## gallium zinc oxide (amorphous, 1 Ga per 5 Zn), O atom (bonded to 1 Ga and 3 Zn at 1.86 to 2.16 Å), defect-free, quenched sample 6
DFT-r2SCAN results
remark: such values missed their lab check; a learned potential made the glass
C_Q(¹⁷O): 2.63 MHz
ηQ: 0.85

## amorphous multicomponent oxide with In, Ga and Zn cations in a mole ratio of 1:4:1, O atom (bonded to 2 In and 2 Ga; 2.97 Å from the defect) at an O vacancy (charge +2; the missing O was bonded to 1 In, 2 Ga and 1 Zn; nearest metals In at 2.4 Å, Ga at 2.5 Å, Zn at 2.7 Å, Ga at 2.8 Å and Zn at 3.2 Å)
DFT-r2SCAN results
remark: such values missed their lab check; a learned potential made the glass; includes a lasting rearrangement of the glass
C_Q(¹⁷O): 1.35 MHz
ηQ: 0.58

## amorphous form of Ga2O3, O atom (bonded to 3 Ga; 3.64 Å from the defect) at an O vacancy holding one H (charge -1; as H on metal; the missing O was bonded to 3 Ga; nearest metals Ga at 1.9 Å, Ga at 2.0 Å, Ga at 2.2 Å, Ga at 3.0 Å and Ga at 3.2 Å)
DFT-r2SCAN results
remark: such values missed their lab check; a learned potential made the glass; metals trap two of the electrons
C_Q(¹⁷O): 5.35 MHz
ηQ: 0.72

## gallium zinc oxide (amorphous, 1 Ga per 1 Zn), O atom (bonded to 1 Ga and 3 Zn; 3.87 Å from the defect) at an O vacancy holding one H (charge +1; as H on metal; the missing O was bonded to 2 Ga and 1 Zn; nearest metals Ga at 1.5 Å, Ga at 2.1 Å, Zn at 2.3 Å, Ga at 3.3 Å and Ga at 3.4 Å)
DFT-r2SCAN results
remark: such values missed their lab check; a learned potential made the glass; the sign means little, as η is near 1
C_Q(¹⁷O): -2.77 MHz
ηQ: 0.99

## indium gallium oxide (amorphous, 3 In per 1 Ga), O atom (bonded to 3 In and 1 Ga; 2.27 Å from the defect) at interstitial H (charge -1; as a hydroxyl; nearest metals In at 2.4 Å, Ga at 2.6 Å, In at 2.6 Å, In at 2.7 Å and In at 2.8 Å)
DFT-r2SCAN results
remark: such values missed their lab check; a learned potential made the glass; it may ionize in a larger cell; metals trap two of the electrons, and in HSE06 such forms are almost never as stable as charge +1
C_Q(¹⁷O): -3.09 MHz
ηQ: 0.43

## indium gallium oxide (amorphous, 2 In per 1 Ga), O atom (bonded to 2 In and 2 Ga at 1.98 to 2.27 Å), defect-free, quenched sample 6
HSE06 on r2SCAN geometries results
remark: such values missed their lab check; a learned potential made the glass
C_Q(¹⁷O): 2.11 MHz

## indium zinc oxide (amorphous, 2 In per 1 Zn), O atom (bonded to 4 In; 3.62 Å from the defect) at interstitial H (charge +1; as a hydroxyl; nearest metals Zn at 2.4 Å, In at 2.6 Å, In at 2.8 Å, In at 2.9 Å and In at 3.0 Å)
HSE06 on r2SCAN geometries results
remark: such values missed their lab check; a learned potential made the glass; the structure isn't a minimum in HSE06
C_Q(¹⁷O): 4.74 MHz

## indium zinc oxide (amorphous, 1 In per 3 Zn), O atom (bonded to 1 In and 3 Zn; 2.73 Å from the defect) at an O vacancy holding one H (charge -1; as H on metal; the missing O was bonded to 1 In and 3 Zn; nearest metals Zn at 1.9 Å, Zn at 2.0 Å, Zn at 2.1 Å, In at 2.2 Å and Zn at 3.1 Å)
LAK on r2SCAN geometries results
remark: such values missed their lab check; a learned potential made the glass; it may ionize in a larger cell; metals trap two of the electrons, and in HSE06 such forms are almost never as stable as charge +1
C_Q(¹⁷O): -2.13 MHz